Computed values

[DFT-LDA] D019 Ti3Sn (P63/mmc), niobium incorporated on the tin sublattice (Nb_Sn), 1-in-6 replacement (remark: doubtful: it includes the strain energy of another functional's geometry): substitution energy E_sub = 2.12 eV
[r²SCAN] CsKIn2Pb2 (P4mm): unit cell dimension a = 4.979 Å, unit-cell edge length c = 9.308 Å